First-principles data

## α-cristobalite SiO2(101) with 4.9 single silanols per nm², N atom (in C6H19BHfN3O2; bonded to 2 C and Hf; one of 3 alike) of the adsorbed product of the step B-O-H* + Hf(NMe2)4 → B-O-Hf(NMe2)3* + HNMe2 (earlier: BCl3 binds at O-H and loses Cl as HCl, then H2O replaces the grafted group's Cl with OH, releasing HCl (twice)), coverage 0.61 per nm²
r²SCAN ΔSCF on r²SCAN+rVV10 geometries results
remark: its lab check passed, but had no case like this; the product may have lower forms
N 1s core-level binding energy (CLBE, from the surface's pre-adsorption vacuum level, aligned to one measured peak): 402.93 eV

## a-Si3N4 with 4.3 NH2/nm² and 4.3 NH/nm², surface N atom (bonded to 2 Si, and to C of the adsorbate; 2.5 Å below the adsorbate-free surface's top heavy atom) beside reacted C2H4 (inserted into a surface Si-N bond), coverage 0.86 per nm²
PBEsol ΔSCF on r²SCAN+rVV10 geometries results
remark: its lab check passed, but had no case like this; one small patch, and a learned potential made the glass; the surface is metastable, as it has a lower form; other products may be lower
N 1s core-level binding energy (CLBE, from the surface's pre-adsorption vacuum level, aligned to one measured peak): 401.45 eV
nitrogen 1s core-electron binding energy shift (ΔCEBE) from the same level in the substrate: 0.29 eV

## aminated m-HfO2(001) (3.8 μ-NH2 nm⁻², 3.8 μ-OH nm⁻²), surface N atom (bonded to H and 2 Hf, and to Mo of the adsorbate; level with the adsorbate-free surface's top heavy atom) beside the adsorbed product of the step N-H* + MoO2Cl2 → N-MoO2Cl* + HCl, coverage 0.95 per nm²
HSE06 ΔSCF on r²SCAN+rVV10 geometries results
remark: its lab check passed, but had no case like this; the surface is metastable, as it has a lower form; the product may have lower forms
N 1s core-level binding energy (CLBE, from the surface's pre-adsorption vacuum level, aligned to one measured peak): 401.21 eV

## clean Ru(0001) surface, N atom (bonded to 2 C and Zr, and to Ru of the surface; one of 3 alike) of intact adsorbed Zr(NMe2)4, coverage 0.99 per nm²
PBEsol ΔSCF on r²SCAN+rVV10 geometries results
remark: its lab check passed, but had no case like this
N 1s binding energy (referenced to the Fermi level, calibrated to one measured line): 398.75 eV

## bare Ir(111), N atom (in C9H17N2Zr; bonded to 2 C and Zr, and to Ir of the surface; one of 2 alike) of reacted ZrCp(NMe2)3 (split into C9H17N2Zr (on Ir) and C2H6N (on Ir)), coverage 0.98 per nm²
RPBE ΔSCF on r²SCAN+rVV10 geometries results
remark: its lab check passed, but had no case like this; other products may be lower
N 1s binding energy (referenced to the Fermi level, calibrated to one measured line): 398.67 eV

## bare C54-phase TiSi2(001), N atom (in C12H29N3Ta; bonded to 2 C and Ta, and to Ti of the surface) of reacted Ta(NtBu)(NEt2)3 (split into C12H29N3Ta (on Si and Ti) and C4H10N (on Si and Ti)), coverage 0.64 per nm²
r²SCAN ΔSCF on r²SCAN+rVV10 geometries results
remark: its lab check passed, but had no case like this; the thin slab distorts; the surface is metastable, as it has a lower form; other products may be lower
N 1s binding energy (referenced to the Fermi level, calibrated to one measured line): 398.44 eV